Calculated properties

CaGe₃ in I4/mmm, (1 0 1) surface plane, 12.6 Å slab; HSE06 hybrid DFT (remark: doubtful: it includes the strain energy of another functional's geometry); surface energy σ: 0.59 J/m2
NpFe₂Si₂ in I4/mmm, (1 0 0) surface plane, 3.9 Å slab; N12 (remark: doubtful: it includes the strain energy of another functional's geometry); surface energy σ: 2.38 J/m2
AgCu₄ in P4/nmm, (1 0 1) surface plane, 10.7 Å slab; PET-OMAD-S (machine-learned potential); surface energy σ: 1.70 J/m2
IrCo₂Al in P4/mmm, (1 1 0) surface plane, 9.2 Å slab; MS-PBEl (remark: doubtful: it includes the strain energy of another functional's geometry); surface energy σ: 2.14 J/m2